Task: estimate the DFT (r2SCAN) result for the (11-20) facet of HgPbO3 (R-3, rhombohedral) (8.7 Å thin film).
Answer: surface formation energy 0.8 J m-2

Q: What does rev-vdW-DF2 give for Ta4Ru (I4/m, tetragonal) (remark: doubtful: it includes the strain energy of another functional's geometry)?
A: The heat of formation is -0.2 eV/atom.

Q: What does hybrid DFT (HSE06) give for HfTiNbPd (P4mm, tetragonal)?
A: The theoretical band gap Eg is 0.0 eV.

Task: estimate the DFT (PBEsol) result for a N-for-O substitution (N(O)) (site 1 of 2) in KSrNb2O6 (Cmmm, orthorhombic) (sublattice concentration 1/18).
Answer: energy of substitution 3.1 eV

Task: estimate the DFT (r2SCAN) result for Rb2MgCdF6 (P4/mmm).
Answer: cell length a 5.962 Å and lattice parameter c 4.282 Å

Q: What does DFT (PBEsol) give for a film with its surfaces parallel to the (10-10) planes of Nb4V2C3 (t_film ≈ 9 Å, surface ∥ parent {11-20}_hex, W replacing the outermost Nb)?
A: The ⟨dNN⟩ is 2.052 Å, the out-of-plane distance between the outermost atoms is 7.608 Å and the substituent–host NN distance in the slab is 2.028 Å.

Q: What does HISS+SOC give for MgBi2O6 (P42/mnm)?
A: The theoretical direct gap Eg,dir is 2.115 eV.
In experiments on MgBi2O6 (P42/mnm), the band gap is 1.8 eV (approximate, n-type conducting).

Task: estimate the WC result for a film with its surfaces parallel to the (100) planes of Hf2Si (~10 Å thick).
Answer: N(E) within ~0.2 eV of EF 0.708 states/eV per atom